Compound; Symmetry; Case; Theory; net magnetic moment μ [μ_B/atom]
VSn2PtS8; P2/m; -1.2% uniaxial strain along [100]; vdW-DF-cx; 0.08